TiSnS3Se, neutral Sn on the Ti site (next to 4 S and 2 Se) in a sheet, 36 atoms/cell | HSE12s (remark: doubtful) | electron affinity 5.35 eV
MgZrRh (P4/nmm) | PET-OMAD-S (machine-learned potential) | second-order elastic constant C44 62.09 GPa | Hill-averaged Poisson ratio 0.249 | longitudinal sound velocity vl (polycrystalline) 4.574 km/s | polycrystalline transverse sound velocity 2.642 km/s | Debye temperature (elastic) 334.3 K
Sc3CoCu2 (P4/mmm), (101) surface, 9.0 Å film | DFT-PBEsol | total magnetic moment per atom 0.02 μB/atom
V2Se3(010) slab (Cm), 15.5 Å thin film | DFT (r2SCAN) (remark: doubtful) | E_vac − EF 4.99 eV